When the reaction Si(CF$_{3}$)Cl(g) → Si(CF$_{3}$)(g) + Cl(g) is calculated with B2GP-PLYP-D3(BJ)//ωB97X-D3(BJ) (remark: not checked against measurements), the BDE at 0 K is 4.42 eV. When PH$_{2}$–PH$_{2}$ bond cleavage in gas-phase P$_{2}$H$_{4}$ (parent molecule: diphosphane) is calculated with ωB97M-V//ωB97X-D3(BJ) (remark: not checked against measurements), the BDE at 0 K is 2.46 eV. When the gas-phase dissociation Zr(iPr)(OMe)3 → Zr(OMe)3 + iPr is calculated with B2GP-PLYP-D3(BJ)//ωB97X-D3(BJ) (remark: not checked against measurements), the BDE at 0 K is 2.68 eV. We ran B2GP-PLYP-D3(BJ)//ωB97X-D3(BJ) on the gas-phase dissociation CoCp(CO) → CoCp + CO (remark: not checked against measurements) and found that its BDE at 0 K is 2.09 eV. When the gas-phase dissociation Nb(NtBu)F → NbF + NtBu is calculated with r2SCAN-D4//ωB97X-D3(BJ) (remark: not checked against measurements), the BDE at 0 K is 5.24 eV. We ran PBE0-D3(BJ)//ωB97X-D3(BJ) on the reaction RhF$_{2}$Cl(g) → RhF$_{2}$(g) + Cl(g) (remark: not checked against measurements) and found that its BDE at 0 K is 2.09 eV. When the gas-phase dissociation NiPr2 → NiPr + iPr (parent molecule: diisopropylaminyl radical) is calculated with B2GP-PLYP-D3(BJ)//ωB97X-D3(BJ) (remark: not checked against measurements), the BDE at 0 K is 3.00 eV. When the reaction LaCl$_{3}$(OH$_{2}$)(g) → LaCl$_{2}$(OH$_{2}$)(g) + Cl(g) is calculated with ωB97M-V//ωB97X-D3(BJ) (remark: not checked against measurements), the BDE at 0 K is 5.59 eV.